DFT results

ilmenite-type MgMnO3, neutral lithium interstitial defect, 40 atoms per supercell, pure elements as reference by PBEsol => formation energy -1.3 eV
As2Ga3P (P3m1, trigonal), neutral missing gallium atom (site 6 of 6), periodic cell with 36 atoms by PBE => mean outward shift of the defect site's first shell of neighbours -0.260 Å, largest shift of a host atom 0.298 Å
Mg2O3Zn (P2/m, monoclinic) by SCAN => calculated widest gap near the Fermi level 3.512 eV, calculated gap between filled and empty levels 3.512 eV
Te2Zr (P-3m1, trigonal), bismuth at the tellurium position, (0001)-oriented, in-plane biaxial strain of -0.75%, 1 of 18 sites doped by PBE+D3(BJ) => substitution energy 1.3 eV